{"compound": "H-terminated Si(100)-(2×1) (one H per dimer atom)", "system": "etch step (*O)(*Si)(*SiH)SiH + HCl(g) → (*O)(*SiH)SiHCl + *SiH (HCl breaking the Si-Si back bond; O inserted in one of its back bonds), computational cell spanning 1.18 nm² in the surface plane", "method": "HSE06-D3(BJ)//r2SCAN+rVV10", "remark": "not checked against measurements", "initial-state adsorption energy Ead (negative for binding) [eV]": -0.21, "ΔE_rxn from isolated reactants to product [eV]": -0.85}